Rb₂AuCl in Cmcm, #63, uniaxial strain ε = +2.4% along [010]; hybrid DFT (HSE06); longest Au–X distance (X = first-shell neighbor) 2.997 Å; mean transverse normal strain -0.500 %